DFT results

With PBE, we obtain for orthorhombic TiZr2S6 (Immm) a formation energy of -1.14 eV/atom.
With r2SCAN, we obtain for orthorhombic Ti2SnSiO8 (Pmmm) (at 8 GPa) a volume of 10.0 Å³/atom.
With LDA, we obtain for monoclinic ScB7N8 (Cm) (remark: doubtful) a hole mass (harmonic mean over directions) of 1.600 m_e.
Calculations on zinc-blende gallium arsenide (F-43m) with PBEsol yield a lattice constant a of 5.661 Å, a density of 5.295 g/cm³ and a mean distance to the nearest neighbour of 2.451 Å. Experiment gives it a = 5.653 Å (zincblende, 300 K) and a density of 5.34 g/cm³ (single crystal).